formula; symmetry; case; method; result
CoLi4O6Ru; C2; -; r²SCAN+U; "mass density 4.63 g/cm³; ΔE vs. competing phases 6 meV/atom"
Rb4SnO4; P-1; -; DFT (PBE); "mass density 4.09 g/cm³; ΔE vs. competing phases -82 meV/atom; cohesive energy per atom 3.54 eV atom⁻¹"
FeO6Pa2; Immm; -; r²SCAN+U; mass density 9.13 g/cm³
Co3Ge2Na3O10; Cm; ISPIN = 1; r2SCAN meta-GGA; atomic volume 10.6 A^3/atom
FeCr3S6; R-3; -; r2SCAN meta-GGA; "mass density 3.84 g/cm³; ΔE vs. competing phases 23 meV/atom; cohesive energy per atom 4.19 eV atom⁻¹"
BaBi3O4Te2; Amm2; -; r2SCAN meta-GGA; atomic volume 22.9 A^3/atom
Nb4O3; Pm-3m; -; DFT (PBE); E_f -1.27 eV atom⁻¹
Fe2Mn2Se5; C2; transition: Néel; r²SCAN linear response; paramagnetic Curie temperature θp from linear-response theory -1290 K
PtYZn2; Pmmn; interstitial O atom; r2SCAN meta-GGA; "interstitial oxygen binding energy 3.86 eV; partial atomic volume of a single added O atom 7.2 Å3; ΔM_tot of the cell on adding one O atom 0.00 μB"
Cr2F6Li; Pc; -; r²SCAN+U; total magnetic moment per atom 0.78 μB/atom
IrO3Sr; R-3c; -; r2SCAN meta-GGA; total magnetic moment per atom 0.20 μB/atom
ZrSe3; P21/m; -; DFT (PBE); E_f -1.07 eV atom⁻¹
tetraphosphorus heptoxide (P4O7); Cc; -; r²SCAN+D4; total magnetic moment per atom 0.00 μB/atom
FeNaO6Pt2; P21/m; -; the learned potential PET-OMATPES, at its own relaxed structure and not DFT's; "MLIP-relaxed volume 13.34 A^3/atom; MLIP formation energy (MLIP-relaxed structures) -0.977 eV atom⁻¹; ΔE_MLIP vs. competing phases (all phases MLIP-relaxed) 86 meV/atom"
B2CaGeO6; R-3; -; r2SCAN meta-GGA; "mass density 3.82 g/cm³; ΔE vs. competing phases 6 meV/atom; cohesive energy per atom 6.14 eV atom⁻¹"
Al3CoEuSi; Cmcm; -; r2SCAN meta-GGA; "largest atomic magnetic moment 6.64 μB; volume magnetization μ0M 0.00 T; magnitude of the spin polarization at the Fermi level 0.0 %; energetic preference for ferromagnetism over the lowest-lying alternative ordering -40.6 meV per magnetic atom"
Cl2Cu5Fe3S6; I-43m; -; r2SCAN meta-GGA; E_f -0.57 eV atom⁻¹
CdCl2-type nickel chloride; -; -; r²SCAN+rVV10; total magnetic moment per atom 0.00 μB/atom
KLaTe4; P4/nbm; -; HSE06 hybrid DFT; calculated energy band gap 1.00 eV
Au2Te2Y7; Imm2; -; DFT (PBE); total magnetic moment per atom 0.00 μB/atom
BaSc2ZrTe6; P312; -; r²SCAN+rVV10; E_f -1.43 eV atom⁻¹
Cs2Li2O4Ti; P-1; -; r2SCAN meta-GGA; E_f -2.43 eV atom⁻¹
Cs2LiInF6; Fm-3m; -; HSE06 hybrid DFT; E_f -2.83 eV atom⁻¹
Hf2O6Sn; Pca21; -; r2SCAN meta-GGA; "mass density 8.69 g/cm³; ΔE vs. competing phases 25 meV/atom; cohesive energy per atom 6.80 eV atom⁻¹"